Calculated properties

compound	space group	case	method	remark	ω_max(Γ) [cm^-1]
tetragonal Cd2HgMgS4	No. 121	under biaxial strain of +1% in the (001) plane, other dimensions fixed	r2SCAN meta-GGA	without LO-TO splitting	331